With MACE-MPA-0 (machine-learned potential), we obtain for Zr2NbTiSi4 (No. 6) a formation energy of -0.8 eV/atom.